First-principles data

## In2GaAlN4 in Cm
DFT-r2SCAN results
remark: doubtful
low-frequency dielectric constant: 11